We ran HSE06 ΔSCF on r2SCAN+rVV10 geometries on a surface Hf atom (bonded to 5 O, and to S of the adsorbate; 1.7 Å below the adsorbate-free surface's top heavy atom) beside reacted H2S (split into SH (on Hf) and H (on O)) on clean amorphous HfO2 surface (coverage 0.84 per nm²) (remark: its lab check passed, but had no case like this; one small patch, and a learned potential made the glass; other products may be lower; less sure for a transition metal in a compound) and found that its Hf 4f7/2 CLS relative to the substrate component is 0.00 eV.